Computed values

Crystal & System & Functional & Remark & Result & observed \\
\hline
wurtzite AlN alloyed with Mg and Ta at 16.7% and 8.33% of the cation sites, respectively & (0001) film, in-plane biaxial strain 0%, a single quasi-random Al36Mg8Ta4N48 configuration & PBEsol & the same calculation in HSE06 missed its lab check & computed band gap (counting any defect levels) 1.99 eV & - \\
rhombohedral barium titanium oxide & - & DD-PBE0 on r²SCAN+rVV10 geometries & - & computed band gap 3.88 eV & BaTiO3 (P4mm): band gap 3.1 eV (single crystal) \\
anion-substituted WZ Al0.67Sc0.33N ([As] = 2.08% of anions) & no applied stress, one SQS realization with cell contents Al32Sc16N47As & r2SCAN & the same calculation in HSE06 missed its lab check & computed band gap (counting any defect levels) 2.96 eV & - \\
an antiparallel bilayer of PtSe2 on SnS2 in AbC AcB stacking & sites lettered from the bottom, anions in capitals, strained to a common lattice & rev-vdW-DF2 & not checked against measurements & computed band gap 0.48 eV & - \\
rutile modification of TiO2 & P21/c film in (101) orientation, strained -0.5% along both in-plane directions & LDA & not checked against measurements & computed band gap 1.84 eV & - \\
monolayer H-MoTe2 on a polar monolayer of CuInP2S6 & √3×√3 on 1×1 cells, rotated by 30°, the polar layer strained to fit, the polar layer's dipole towards H-MoTe2, which lies on its side with the Cu & HSE06 on r²SCAN+rVV10 geometries & not checked against measurements & computed band gap 1.54 eV & - \\
wurtzite Al0.75Sc0.25N with Ga on 8.33% of the cation sites & stress-free, one quasi-random Al32Sc12Ga4N48 cell, uniform polarization reversal through the layered hexagonal structure & HSE06 on r²SCAN+rVV10 geometries & - & computed band gap (at the transition state) 3.17 eV & - \\
rutile cell of 8 TiO2 formula units in which 1 Al and 1 Ta occupy Ti sites & most energetically favorable configuration examined, (110) film with 0% biaxial misfit strain, symmetry Cm & HSE06 on r²SCAN+rVV10 geometries & not checked against measurements; for one orientation of the dopants & computed band gap 3.56 eV & - \\
sphalerite-type GaN with Zn and Ti occupying 12.5% and 12.5% of the cation sublattice, respectively & no applied stress, one SQS realization with cell contents Ga36Zn6Ti6N48 & HSE06 on r²SCAN+rVV10 geometries & this method missed its lab check & computed band gap (counting any defect levels) 2.95 eV & - \\
wurtzite Al0.75Sc0.25N with Y on 2.08% of the cation sites & stress-free, one quasi-random Al35Sc12YN48 cell & HSE06 & this method missed its lab check & computed band gap (counting any defect levels) 4.79 eV & - \\
(31-40) 180° domain wall in wurtzite CuBr & stepped IDB* (a kink each 3½ cells), propagating through movement of those kinks, under -3% c-plane biaxial strain & r²SCAN+rVV10 & not checked against measurements; small changes of the gap are unreliable & computed band gap (of a single domain, on the supercell's k-mesh) 0.95 eV; computed band gap (with the walls, on the supercell's k-mesh) 0.82 eV; valence band edge relative to a single domain's 0.05 eV; conduction band edge relative to a single domain's -0.08 eV & - \\
(100)-oriented TiO2/SiO2 superlattice in the rutile structure & 2 and 1 cation planes in turn, stress-free, space group Pnnm & PBEsol & not checked against measurements & computed band gap 1.70 eV & - \\
tetragonal Hf0.5Zr0.5O2:Gd,Ta (P42/nmc, 3.12% Gd and 3.12% Ta relative to all cations) & no applied stress, one SQS realization with cell contents Hf15Zr15GdTaO64 & HSE06 on r²SCAN+rVV10 geometries & not checked against measurements; 4f levels left out & computed band gap (counting any defect levels) 5.60 eV & - \\
rutile cell of 8 TiO2 formula units in which 2 Sc and 1 W occupy Ti sites & lowest-energy atomic arrangement found, Imm2 after optimization at zero stress & HSE06 on r²SCAN+rVV10 geometries & not checked against measurements & computed band gap 3.38 eV & - \\
rutile TiO2 with 1 N for O and 1 F for O in 16 formula units & lowest arrangement found, stress-free, space group Fmm2 & HSE06 on r²SCAN+rVV10 geometries & not checked against measurements & computed band gap 3.16 eV & - \\
tetragonal HfO2:Al,Ta (P42/nmc, 3.12% Al and 3.12% Ta relative to all cations) & no applied stress, one SQS realization with cell contents Hf30AlTaO64 & LDA & not checked against measurements & computed band gap (counting any defect levels) 3.92 eV & - \\
monolayer MoSe2 on a polar monolayer of CuBiP2Se6 & 2×2 on 1×1 cells, the polar layer strained to fit, the polar layer's dipole towards MoSe2, which lies on its side with the Cu & HSE06 on r²SCAN+rVV10 geometries & not checked against measurements & computed band gap 1.93 eV & - \\
wurtzite-structure ZnO with 4.17% of its cation sites occupied by Sr & no applied stress, one SQS realization with cell contents Zn46Sr2O48 & HSE06 & this method missed its lab check & computed band gap (counting any defect levels) 2.61 eV & - \\
polar orthorhombic (Pca21) HfO2 with La on 6.25% of the cation sites and Ta on 6.25% of the cation sites & (001) film at -2% biaxial strain, one quasi-random Hf28La2Ta2O64 cell & r²SCAN+rVV10 & not checked against measurements & computed band gap (counting any defect levels) 4.15 eV & - \\
orthorhombic Pca2_1 HfO2 doped with Sn on 3.12% of the cation sites, with uncompensated vacancies on 1.56% of the O sites & no applied stress, one SQS realization with cell contents Hf31SnO63 & PBEsol & not checked against measurements & computed band gap (counting any defect levels) 2.76 eV & - \\
a stack of MoS2, WS2 and WS2 (bottom to top) in AbA BcB CbC stacking & sites lettered from the bottom, anions in capitals, strained to a common lattice & HSE06 on r²SCAN+rVV10 geometries & not checked against measurements & computed band gap 1.40 eV & - \\
(31-40) 180° domain wall in wurtzite GaN & stepped IDB* (a kink each 3½ cells), propagating through movement of those kinks, under -2% c-plane biaxial strain & HSE06 on r²SCAN+rVV10 geometries & not checked against measurements; small changes of the gap are unreliable & computed band gap (of a single domain, on the supercell's k-mesh) 3.31 eV; computed band gap (with the walls, on the supercell's k-mesh) 3.39 eV; valence band edge relative to a single domain's -0.02 eV; conduction band edge relative to a single domain's 0.06 eV & - \\
Sc-substituted GaN in the layered hexagonal phase, kept flat, with Sc at 41.7% cation-site occupancy & εxx = εyy = +3% referred to the wurtzite phase's (0001) plane, one SQS realization, Ga28Sc20N48 & HSE06 on r²SCAN+rVV10 geometries & this method missed its lab check & computed band gap (counting any defect levels) 2.89 eV & - \\
wurtzite-structure ZnO with 33.3% of its cation sites occupied by Mg & (0001) thin film, in-plane biaxial strain +1%, one Zn32Mg16O48 quasirandom supercell, homogeneous ferroelectric switching along the path through the planar h-BN-like configuration & HSE06 on r²SCAN+rVV10 geometries & - & computed band gap (at the transition state) 3.74 eV & - \\
wurtzite GaN alloyed with Ca and Ti at 16.7% and 16.7% of the cation sites, respectively & no applied stress, one SQS realization with cell contents Ga32Ca8Ti8N48 & PBEsol & the same calculation in HSE06 missed its lab check & computed band gap (counting any defect levels) 1.47 eV & - \\
wurtzite-structure Zn0.67Mg0.33O with 4.17% of its cation sites occupied by Ca & no applied stress, one SQS realization with cell contents Zn30Mg16Ca2O48 & r²SCAN+rVV10 & the same calculation in HSE06 missed its lab check & computed band gap (counting any defect levels) 2.13 eV & - \\
perovskite SrHfO3 with 2 La for Sr and 1 Sr vacancy in 8 formula units & lowest arrangement found, stress-free, space group Pm & PBEsol & not checked against measurements & computed band gap 4.16 eV & - \\
wurtzite AlN alloyed with B and Y at 8.33% and 8.33% of the cation sites, respectively & no applied stress, one SQS realization with cell contents Al40B4Y4N48 & HSE06 & this method missed its lab check & computed band gap (counting any defect levels) 4.74 eV & - \\
parallel-stacked bilayer H-MoTe2 (AbA BcB) & layers pressed together at 1 GPa, registry given from bottom to top, anions as capital letters & rev-vdW-DF2 with spin-orbit coupling & not checked against measurements & computed band gap 0.88 eV & - \\
tetragonal P42/nmc Hf0.5Zr0.5O2 with Ce substituting 37.5% of the cations & no applied stress, one SQS realization with cell contents Ce12Hf10Zr10O64 & HSE06 on r²SCAN+rVV10 geometries & not checked against measurements & computed band gap (counting any defect levels) 3.78 eV & - \\
anatase TiO2 supercell of 8 formula units with 1 B substituting for Ti and 1 F for O & most favorable arrangement found, P1 symmetry, no external stress & PBEsol & not checked against measurements & computed band gap 2.21 eV & - \\
Zn-doped Al0.75Sc0.25N in the planar-constrained layered hexagonal phase (12.5% cation substitution, compensating vacancies at 4.17% of N sites) & no applied stress, one SQS realization with cell contents Al30Sc12Zn6N46 & HSE06 on r²SCAN+rVV10 geometries & this method missed its lab check & computed band gap (counting any defect levels) 0.93 eV & - \\